DFT results

Task: estimate the r2SCAN meta-GGA result for Mg3Al2Si6O18 (space group Cccm).
Answer: shear modulus G 56 GPa and Young's modulus (Y) 149 GPa

Q: What does r2SCAN meta-GGA give for PaCuC2 (space group P4/nmm)?
A: The shear modulus G is 119 GPa and the Young's modulus (Y) is 302 GPa.

Task: estimate the r2SCAN meta-GGA result for Ti4ZnC3 (space group P6_3/mmc).
Answer: shear modulus G 117 GPa and Young's modulus (Y) 286 GPa

Task: estimate the r2SCAN meta-GGA result for Li2Zn3GeP4 (space group I-42m).
Answer: shear modulus G 54 GPa and Young's modulus (Y) 130 GPa

Q: What does r2SCAN+rVV10 give for Pd3ZnIn4 (space group Im-3m)?
A: The shear modulus G is 21.2 GPa and the Young's modulus (Y) is 59.9 GPa.

Task: estimate the r2SCAN+rVV10 result for Fe2RuTe3Se3 (space group Pmn21).
Answer: shear modulus G 86 GPa and Young's modulus (Y) 207 GPa

Q: What does r2SCAN meta-GGA give for SmNiB4 (space group I4/mmm)?
A: The shear modulus G is 153 GPa and the Young's modulus (Y) is 363 GPa.

Q: What does r2SCAN+U give for CaCu2O4 (space group Pbcm)?
A: The shear modulus G is 49 GPa and the Young's modulus (Y) is 123 GPa.

Q: What does r2SCAN+rVV10 give for Y4Bi3Te3 (space group P4mm)?
A: The shear modulus G is 32 GPa and the Young's modulus (Y) is 79 GPa.

Q: What does r2SCAN meta-GGA give for ScMg8N2 (space group P-3m1)?
A: The shear modulus G is 39 GPa and the Young's modulus (Y) is 95 GPa.

Task: estimate the r2SCAN meta-GGA result for Pd4Zn2As (space group P4/mmm).
Answer: shear modulus G 42 GPa and Young's modulus (Y) 115 GPa

Task: estimate the r2SCAN meta-GGA result for AlAsO4 (space group P2/c).
Answer: shear modulus G 157 GPa and Young's modulus (Y) 389 GPa

Q: What does r2SCAN meta-GGA give for AgScV2Te4 (space group Pmna)?
A: The shear modulus G is 30 GPa and the Young's modulus (Y) is 78 GPa.

Q: What does r2SCAN meta-GGA give for Cs3Sc(BO3)2 (space group P21)?
A: The shear modulus G is 8 GPa and the Young's modulus (Y) is 23 GPa.

Q: What does r2SCAN+rVV10 give for ordered Ge0.75Si0.25S2 (space group P-4m2)?
A: The shear modulus G is 20 GPa and the Young's modulus (Y) is 51 GPa.

Q: What does r2SCAN+rVV10 give for RhTa9O24 (space group P1)?
A: The shear modulus G is 89 GPa and the Young's modulus (Y) is 229 GPa.

Task: estimate the r2SCAN meta-GGA result for MgZn4Be3Te8 (space group P1).
Answer: shear modulus G 28 GPa and Young's modulus (Y) 70 GPa

Q: What does r2SCAN+rVV10 give for Li2CdZnBi2 (space group P-4m2)?
A: The shear modulus G is 22 GPa and the Young's modulus (Y) is 56 GPa.

Task: estimate the r2SCAN meta-GGA result for Sc5TiB8O2 (space group P2/m).
Answer: shear modulus G 189 GPa and Young's modulus (Y) 434 GPa

Task: estimate the r2SCAN meta-GGA result for TiBeGe (space group P6_3/mmc).
Answer: shear modulus G 98 GPa and Young's modulus (Y) 235 GPa

Q: What does r2SCAN meta-GGA give for monoclinic wolframite ScNbO4?
A: The shear modulus G is 69 GPa and the Young's modulus (Y) is 184 GPa.

Q: What does r2SCAN+rVV10 give for defect chalcopyrite CdAl2S4?
A: The shear modulus G is 23 GPa and the Young's modulus (Y) is 60 GPa.

Q: What does r2SCAN meta-GGA give for LiB (space group P6_3/mmc)?
A: The shear modulus G is 46 GPa and the Young's modulus (Y) is 114 GPa.

Q: What does r2SCAN meta-GGA give for Ge4W3N9 (space group P-6m2)?
A: The shear modulus G is 76 GPa and the Young's modulus (Y) is 184 GPa.

Q: What does r2SCAN meta-GGA give for NaCaCu2H6 (space group P4/mmm)?
A: The shear modulus G is 46 GPa and the Young's modulus (Y) is 115 GPa.

Q: What does GGA-PBEsol give for KCaAg8Au2 (space group Pmmm)?
A: The shear modulus G is 30 GPa and the Young's modulus (Y) is 79 GPa.

Task: estimate the r2SCAN+rVV10 result for K4AgTe3 (space group I4/mcm).
Answer: shear modulus G 15 GPa and Young's modulus (Y) 37 GPa

Q: What does r2SCAN meta-GGA give for Li3BO (space group R-3m)?
A: The shear modulus G is 86 GPa and the Young's modulus (Y) is 194 GPa.

Q: What does r2SCAN+U give for FeNb11O12 (space group I4/mmm)?
A: The shear modulus G is 137 GPa and the Young's modulus (Y) is 346 GPa.

Q: What does r2SCAN meta-GGA give for Ti2Re3Al2 (space group I4/mmm)?
A: The shear modulus G is 70 GPa and the Young's modulus (Y) is 190 GPa.

Q: What does r2SCAN+rVV10 give for LiAg3Si2O6 (space group Pc)?
A: The shear modulus G is 23 GPa and the Young's modulus (Y) is 62 GPa.

Q: What does GGA-PBEsol give for ordered Zr0.5Ti0.5 (space group Pmma)?
A: The shear modulus G is 35 GPa and the Young's modulus (Y) is 94 GPa.